Cu2BS3 (010) (Cmc21)
functional: r²SCAN
vacuum work function: 5.72 eV

intermetallic Fe6Co (11-26) (R-3m)
functional: r²SCAN
vacuum work function: 3.92 eV

Sb3Te2S2 (C2/m), (310) surface
functional: r2SCAN+rVV10
vacuum work function: 4.34 eV

lanthanum rhodium bromide La4Rh2Br3 (P-3m1), (0001) surface plane
functional: r2SCAN+D4
vacuum work function: 4.89 eV

Fe3InSn2 (P6/mmm), (30-31) surface
functional: r²SCAN
vacuum work function: 4.29 eV

lanthanum gallium selenide La2Ga2Se (R-3m), (01-18) surface plane
functional: r2SCAN+D4
vacuum work function: 3.27 eV

intermetallic LuHgIn (11-20) (P63mc)
functional: GGA-PBEsol
vacuum work function: 4.37 eV

intermetallic Sr3Zn4Al2 (100) (C2/m)
functional: r²SCAN
vacuum work function: 2.57 eV

hafnium niobium germanide Hf4NbGe4 (Pnma), (100) surface plane
functional: r²SCAN
vacuum work function: 3.58 eV

intermetallic Ba6Ag2Zn (153) (Fmmm)
functional: r²SCAN
vacuum work function: 2.37 eV

intermetallic CoPt8 (411) (I4/mmm)
functional: r²SCAN
vacuum work function: 5.44 eV

Li6Mg (R-3), (13-41) surface
functional: r²SCAN
vacuum work function: 3.02 eV

rock-salt ScSe (100)
functional: GGA-PBEsol
vacuum work function: 3.27 eV

yttrium zirconium silicide Y4ZrSi3 (P-31m), (0001) surface plane
functional: r²SCAN
vacuum work function: 2.83 eV

vanadium nitride V3N2 (R-3c), (01-12) surface plane
functional: r²SCAN
vacuum work function: 3.41 eV

intermetallic Mn3Co3Ga2 (112) (Pmmm)
functional: r²SCAN
vacuum work function: 4.54 eV

intermetallic MnFeGa2 (221) (P4/mmm)
functional: r²SCAN
vacuum work function: 4.32 eV

LaGeH (021) (Cmcm)
functional: r²SCAN
vacuum work function: 4.00 eV

zirconium niobium silicide ZrNbSi (I4/mmm), (112) surface plane
functional: GGA-PBEsol
vacuum work function: 4.35 eV

rock-salt ZrN (100) (Fm-3m)
functional: r2SCAN+rVV10
vacuum work function: 2.19 eV
measured: ZrN (Fm-3m): work function 3.9 eV

calcium copper sulfide CaCu3S3 (R-3), (11-26) surface plane
functional: r²SCAN
vacuum work function: 5.14 eV

scandium zirconium nitride Sc3ZrN3 (C2/m), (101) surface plane
functional: r²SCAN
vacuum work function: 2.87 eV

Y4Ni2GaGe4 (C2/m), (40-1) surface, no spin
functional: r²SCAN
vacuum work function: 4.11 eV

Y3Ge4 (Cmcm), (114) surface
functional: r²SCAN
vacuum work function: 3.57 eV

Mg7Au2In (I4/mmm), (100) surface
functional: r2SCAN+rVV10
vacuum work function: 3.94 eV

calcium nickel silicide CaNi5Si2 (Immm), (121) surface plane, NSP calculation
functional: r²SCAN
vacuum work function: 4.23 eV

rhodium zinc boride Rh8Zn5B4 (Cmmm), (010) surface plane
functional: r²SCAN
vacuum work function: 4.04 eV

iron nickel boride Fe2NiB (Pnma), (001) surface plane
functional: r²SCAN
vacuum work function: 4.76 eV

intermetallic SrAu2Al2 (112) (P4/nmm)
functional: r²SCAN
vacuum work function: 3.60 eV

Nd5GeSe4 (310) (I4/m)
functional: r²SCAN
vacuum work function: 2.69 eV

YPd3Se4 (Pm-3n), (310) surface
functional: r²SCAN
vacuum work function: 5.13 eV

intermetallic Mg8In (10-1) (C2/m)
functional: r²SCAN
vacuum work function: 3.79 eV